{"compound": "Ti(OiPr)4 adsorbed on β-Si3N4(0001) with 6.0 F and 6.0 NH per nm²", "system": "molecularly adsorbed at 0.67 per nm²", "method": "r2SCAN+rVV10", "minimum H-bond length, surface N-H···O (H···acceptor distance) [angstrom]": 2.18, "largest change in Ti–O bond distance upon adsorption [angstrom]": 0.019, "largest change in C–O bond distance upon adsorption [angstrom]": 0.013}
{"compound": "HNEtMe adsorbed on α-quartz SiO2(0001) with 9.7 geminal silanols per nm²", "system": "coverage 0.70 per nm², intact", "method": "r2SCAN+rVV10", "remark": "at best metastable, as a reacted form is lower in r2SCAN+rVV10", "minimum H-bond length, surface O-H···N (H···acceptor distance) [angstrom]": 1.49, "largest change in C–N bond distance upon adsorption [angstrom]": 0.019}
{"compound": "HBr on chlorinated m-HfO2(-111) with 2.3 on-top and 6.9 bridge-bonded Cl per nm²", "system": "molecularly adsorbed at 0.76 per nm²", "method": "r2SCAN+rVV10", "smallest H-acceptor separation among adsorbate-donated Br-H···Cl hydrogen bonds [angstrom]": 2.28, "largest change in Br–H bond distance upon adsorption [angstrom]": 0.020}
{"compound": "MoF6/OH:4H-SiC(0001), with each top-layer Si bonded to a single OH", "system": "molecularly adsorbed at 1.02 per nm²", "method": "r2SCAN+rVV10", "remark": "the gap nearly closes, so it's sensitive to the cell and method; an idealized termination", "minimum H-bond length, surface O-H···F (H···acceptor distance) [angstrom]": 2.16, "largest change in Mo–F bond distance upon adsorption [angstrom]": 0.013}